r2SCAN+rVV10 run on Pca2_1 ZrO2 (011) slab in vacuum (8 cation layers), polar axis along c, bare slab, optimized in-plane lattice constants, areas and face labels from the as-cut cell and its polarization (remark: not checked against measurements; the film left that phase as it relaxed, and what it became depends on the search) finished: mean cation Bader charge in cation layer 7 (counted from the polarization's positive face) = 2.64 e, mean cation Bader charge in cation layer 8 (counted from the polarization's positive face) = 2.62 e